[DFT-r2SCAN] Cu [Fm-3m], Zn-C pair (Zn on Cu's site and interstitial C), 108-site supercell, 3.14 Å apart, sharing 3 host neighbours, C beside 6 Cu: change in relaxation volume upon pair formation = -0.1 Å^3, maximum host-atom displacement = 0.13 angstrom, Zn Bader charge = 0.29 e, d_min(Zn-Cu) = 2.52 angstrom, Zn off-site displacement = 0.04 angstrom, C Bader charge = -0.94 e
[DFT-r2SCAN] Al [Fm-3m], O-P pair (interstitial O and P on Al's site), 108-site supercell, 4.57 Å apart, sharing 1 host neighbour, O beside 4 Al: change in relaxation volume upon pair formation = 0.7 Å^3, maximum host-atom displacement = 0.20 angstrom, O Bader charge = -1.86 e, d_min(O-Al) = 1.86 angstrom, P Bader charge = -1.90 e, d_min(P-Al) = 2.62 angstrom
[DFT-r2SCAN] Ir [Fm-3m], H-O pair, with H interstitial and O substituting off-center for Ir,, 108-atom host supercell, solutes separated by 4.22 Å, no host atom adjacent to both, 6 iridium atoms around H and 3 around O: change in relaxation volume upon pair formation = 0.1 Å^3, maximum host-atom displacement = 0.11 angstrom, H Bader charge = 0.00 e, d_min(H-Ir) = 1.86 angstrom, O Bader charge = -0.79 e, d_min(O-Ir) = 2.00 angstrom